First-principles data

vdW-DF2 predicts that SnPbSe2 [Pmc21] (remark: doubtful: it includes the strain energy of another functional's geometry) has a formation energy referenced to the Pnma phases of SnSe and PbSe of 33.98 meV per atom.